Simulation summary

Q: What does GGA-PBEsol give for the (101) surface of PtIn4 (P4/nbm) (6.4 Å film)?
A: The average distance from each atom to its closest neighbor is 2.695 Å, the slab thickness between the outermost nuclei is 5.038 Å and the minimum interatomic distance is 2.656 Å.

Q: What does r²SCAN give for Au1 Pd2 Te6(101̄0) surface (P3̄1m) (12.3 Å film)?
A: The average distance from each atom to its closest neighbor is 2.647 Å, the slab thickness between the outermost nuclei is 10.22 Å and the minimum interatomic distance is 2.608 Å.

Q: What does HSE give for the rhombohedral KScSe<sub>2</sub>(11-20) surface (R3m) (5.9 Å thick layer)?
A: The average distance from each atom to its closest neighbor is 2.740 Å, the slab thickness between the outermost nuclei is 4.930 Å and the minimum interatomic distance is 2.525 Å.

Q: What does GGA-PBEsol give for a film, in (10-10) orientation, of LiLaAg<sub>2</sub>P<sub>2</sub> (approximately 15 Å thick, indexed in the ordered unit cell, with In on the outermost Ag sites)?
A: The average distance from each atom to its closest neighbor is 2.624 Å, the height difference Δz between the highest and lowest atoms is 14.37 Å and the substituent–host nearest-neighbor distance in the film is 2.637 Å.

Q: What does r²SCAN give for the (010) surface of MnCoGe (Pnma) (7.4 Å film)?
A: The average distance from each atom to its closest neighbor is 2.393 Å, the slab thickness between the outermost nuclei is 6.228 Å and the minimum interatomic distance is 2.287 Å.

Q: What does r²SCAN give for the orthorhombic NbMoPt<sub>4</sub>(110) surface (Pmmm) (6.8 Å thick layer)?
A: The average distance from each atom to its closest neighbor is 2.699 Å, the slab thickness between the outermost nuclei is 4.574 Å and the minimum interatomic distance is 2.631 Å.

Task: estimate the r²SCAN result for the (001) surface of MgNi4As2 (P42/mnm) (5.5 Å film).
Answer: average distance from each atom to its closest neighbor 2.342 Å, slab thickness between the outermost nuclei 3.923 Å and minimum interatomic distance 2.247 Å

Task: estimate the r²SCAN result for the (11-20) surface of La2NiCuO6 (R-3) (5.4 Å film).
Answer: average distance from each atom to its closest neighbor 1.959 Å, slab thickness between the outermost nuclei 4.828 Å and minimum interatomic distance 1.829 Å

Task: estimate the GGA-PBEsol result for As2 Ba1 Cr1 Cu1(100) surface (I4̄m2) (4.1 Å film).
Answer: average distance from each atom to its closest neighbor 2.515 Å, slab thickness between the outermost nuclei 4.991 Å and minimum interatomic distance 2.303 Å

Q: What does r²SCAN give for the orthorhombic TiPtSi<sub>2</sub>(100) surface (Pmn2<sub>1</sub>) (8.0 Å thick layer)?
A: The average distance from each atom to its closest neighbor is 2.494 Å, the slab thickness between the outermost nuclei is 6.202 Å and the minimum interatomic distance is 2.439 Å.

Task: estimate the HSE result for the (010) surface of TiGeN2O (Cc) (12.0 Å film).
Answer: average distance from each atom to its closest neighbor 1.777 Å, slab thickness between the outermost nuclei 11.54 Å and minimum interatomic distance 1.720 Å

Q: What does r²SCAN give for the orthorhombic In<sub>2</sub>Ga<sub>3</sub>AsSb<sub>4</sub>(100) surface (Imm2) (6.6 Å thick layer)?
A: The average distance from each atom to its closest neighbor is 2.642 Å, the slab thickness between the outermost nuclei is 5.082 Å and the minimum interatomic distance is 2.449 Å.